First-principles data

| Compound | Symmetry | Case | expt. | Theory | Remark | Result |
|---|---|---|---|---|---|---|
| trigonal PdInSn | P3m1 | neutral missing Sn atom (VSn), 27-atom supercell, referenced to the pure elements | - | PET-OMat-S (machine-learned potential) | - | energy of formation 0.56 eV |
| trigonal Pt3TeSe5 | P3m1 | neutral missing Pt atom (VPt) (site 2 of 3), 36-atom supercell, referenced to the pure elements | - | vdW-DF2 | doubtful: it includes the strain energy of another functional's geometry | energy of formation 0.80 eV |
| orthorhombic MgCd | Pmma | (110) surface, film thickness 6.9 Å | - | DFT-PBE | - | average nearest-neighbor distance 3.029 Å; height difference between the highest and lowest nuclei in the film 5.617 Å; smallest interatomic separation 3.020 Å |
| monoclinic TiMoGe2Si2 | C2 | (100) surface, film thickness 8.4 Å | - | DFT-PBEsol | - | average nearest-neighbor distance 2.544 Å; height difference between the highest and lowest nuclei in the film 6.894 Å; smallest interatomic separation 2.511 Å |
| monoclinic HfSn3O8 | C2/m | N substituting for O (NO) (site 3 of 3), dopant: N, 12.5% | - | LAK | - | calculated largest gap near EF 2.114 eV; calculated electronic gap between occupied and empty levels 2.114 eV |
| tetragonal Ga3AlP4 | I-42m | - | - | SevenNet-l3i5 (machine-learned potential) | - | cell volume per atom 20.8 Å^3/atom |
| rhombohedral CdZn3S3Se | R3m | - | - | DFT-PBEsol | - | static k value 9.7 |
| Ni | Fm-3m | (111) surface, 10.0 Å film | work function 5.35 eV (fcc, single crystal, (111) face, photoemission) | DFT-PBEsol | - | E_vac − EF 5.23 eV |
| antifluorite potassium selenide | - | (111) surface, film thickness 8.6 Å | - | DFT (LDA) | - | IP 3.61 eV |
| orthorhombic TaNbW2Se8 | Pmm2 | As substituting for Se (AsSe) (site 3 of 4), substituted fraction x = 1/16 | - | r2SCAN+rVV10 | - | N(E) within ~0.4 eV of EF 0.345 states/eV per atom |
| As2Se3 | C2/m | sheet, 1 layer | bulk As2Se3 (phase not stated): smallest direct gap 2.2 eV (single crystal, optical absorption and photoconduction) | DFT-HSE06 | - | calculated direct band gap 1.337 eV |
| monoclinic PtPdSi2 | P21/m | - | - | DFT-PBE | - | N(E) within ~0.2 eV of EF 0.250 states/eV per atom |
| cubic AgLiSe | F-43m | - | - | DFT-PBE | - | bulk elastic modulus 46 GPa |
| hexagonal tin | P63/mmc | (0001) surface, 23.0 Å film with H-terminated surfaces | - | rVV10 | - | E_vac − EF 4.81 eV |
| CdPb3O4 | P4mm | sheet, 2 layers | - | LDA (VWN) | - | calculated band gap Eg 1.35 eV |
| tetragonal LiCuS | P42/mmc | (101) surface, film thickness 12.7 Å | - | PET-OMat-S (machine-learned potential) | - | γ_surf 0.25 J m⁻² |
| rhombohedral PbZnSeTe | R3m | neutral missing Se atom (VSe), 28-atom supercell, referenced to the pure elements | - | PBE+D3(BJ) | - | energy of formation 1.65 eV |
| Hf2ZrTi3C2N4 | Amm2 | - | - | PET-OMat-S (machine-learned potential) | - | E_f -1.50 eV per atom |
| orthorhombic SrMgHfTiO6 | Pmm2 | - | - | SevenNet-l3i5 (machine-learned potential) | - | E_f -3.03 eV per atom |
| tetragonal Na4IrO4 | I4/m | (001) surface, film thickness 4.8 Å | - | DFT-PBE | - | electron affinity (EA) 2.82 eV |
| cubic cesium lead fluoride | - | - | - | PBE+D3(BJ) | - | calculated band gap Eg 2.71 eV |
| cubic NiCu2 | Fm-3m | (111) surface, film thickness 6.3 Å | - | PET-OMat-S (machine-learned potential) | - | γ_surf 0.98 J m⁻² |
| cubic ZnPb | Pm-3m | neutral Zn-on-Pb antisite (ZnPb), supercell size: 32 atoms | - | DFT-PBE | - | N(E) within ~0.4 eV of EF 0.442 states/eV per atom |
| NbWMo2S8 | Pm | sheet, 1 layer | - | DFT-r2SCAN | - | N(E) within ~0.2 eV of EF 0.286 states/eV per atom |